BaInAs [I41md, No. 109] | LAK | electronic density of states near the Fermi level (within about 0.2 eV) 0.263 states/eV per atom
niccolite (NiAs), under biaxial strain of -3% in the (0001) plane | PBE | electronic density of states near the Fermi level (within about 0.2 eV) 0.524 states/eV per atom | mean in-plane stress σ∥ (positive = tensile) -6.720 GPa
Au2AgIn2 [P3m1, No. 156] | LDA (remark: doubtful) | electronic density of states near the Fermi level (within about 0.2 eV) 0.330 states/eV per atom
NbWSi4 [C2/m, No. 12], -1.5% strain applied along the [010] axis | rev-vdW-DF2 | electronic density of states near the Fermi level (within about 0.2 eV) 0.271 states/eV per atom
CeOTe [P3m1, No. 156], under biaxial strain of -0.8% in the (11-20) plane | PBE (remark: doubtful) | electronic density of states near the Fermi level (within about 0.2 eV) 0.728 states/eV per atom | spin polarization near EF 28.74 %
ZrTaW2N4 [P2/m, No. 10], under 2.5 GPa | r²SCAN | electronic density of states near the Fermi level (within about 0.2 eV) 0.484 states/eV per atom
CoNiSi4 [P4/mmm, No. 123], +1.5% strain applied along the [001] axis | PBE | electronic density of states near the Fermi level (within about 0.2 eV) 0.204 states/eV per atom
rock-salt TiN [Fm-3m], +3% biaxial strain in the (001) plane | r²SCAN | electronic density of states near the Fermi level (within about 0.2 eV) 0.441 states/eV per atom | mean Fermi velocity ⟨vF⟩ 6.866 10⁵ m/s | strain energy Es 32.82 meV atom⁻¹ | mean in-plane stress σ∥ (positive = tensile) 17.11 GPa